Computed values

Task: estimate the r²SCAN result for the (100) surface of GdPt2Si2 in P4/nmm (4.2 Å film) (remark: doubtful: it includes the strain energy of another functional's geometry).
Answer: surface energy 1.5 J/m2

Task: estimate the EAM (force field) result for the (10-10) surface of TaMo5 in P-3m1 (3.9 Å film).
Answer: surface energy 2.5 J/m2

Task: estimate the MACE-MPA-0 (machine-learned potential) result for a (001)-oriented surface of V2WSi6 in C222, orthorhombic (12.7 Å thick film).
Answer: surface energy 1.9 J/m2

Q: What does HSE give for a (100)-oriented surface of YAu2Ga2 in I4/mmm, tetragonal (4.0 Å thick film) (remark: doubtful: it includes the strain energy of another functional's geometry)?
A: The surface energy is 1.1 J/m2.